Simulation summary

crystal; symmetry; case; theory; remark; electron effective mass m* [m_e]
C6H8O4; P1; at 4 gigapascals; r²SCAN; doubtful: the cell's symmetry or starting geometry may have kept it from a lower structure; 2.36
K2NaGeOF5; I4mm; +0.75% biaxial strain in the (110) plane; HSE; -; 0.54
orthorhombic mercuric oxide; -; uniaxial [100] strain of +1.5%, laterally clamped; r2SCAN+D3(BJ); -; 1.37
NaPuCO5; P63/mmc; +2.4% biaxial strain in the (11-20) plane; r²SCAN; doubtful; 5.15
TeI4; I41/amd; -; r2SCAN+D3(BJ); -; 1.11
C3Br3N3; C2/c; -; r2SCAN+D3(BJ); doubtful; 1.76
BaSrLaTaO6; Cm; ε_[001] = -1.5%, uniaxial; HSE; -; 0.77
Hf2FePtSb2; I-42d; +1.2% (001) biaxial strain; HSE; -; 0.91
Rb2SCl4Br2; I4/mmm; -; HSE; -; 0.55
Li3BiO4; I-42m; -; HSE; -; 0.55
MgZrTe2; P6_3/mmc; -; MS2; doubtful: the gap is so narrow that the bands may be inverted; 0.58
Ga2Si2O7; C2/m; -; PBEsol+D3(BJ); -; 0.38
InPO; C2/m; -; r2SCAN+D3(BJ); -; 0.25
K2Zr2O5; C2/m; -; TPSS; -; 0.54
AlGaWO6; P-31c; -; rMGGAC; doubtful; 2.00
C4H4AlI3N2; P-1; -; r2SCAN+D3(BJ); doubtful; 4.78
WMoSSe3; P2_1/m; at 1 gigapascals; vdW-DF2; -; 0.79
YGa6As7; R3m; -; r²SCAN; -; 0.07
Sr2ZrTiO6; P4/mmm; -; GGA-PBEsol; doubtful; 0.66
Pd3Nb2S8; P-3m1; -; r2SCAN+D3(BJ); -; 1.41
cubic barium zirconate; -; -3% (110) biaxial strain; vdW-DF-C09; -; 0.45
Mg2Zn3O5; Imm2; -3% biaxial strain in the (001) plane; r²SCAN; -; 0.28
B4N2PAs; Cm; -; MS-B86bl; doubtful; 0.42
C14H8N2Se3; Pca21; -; DFT-LDA; -; 2.95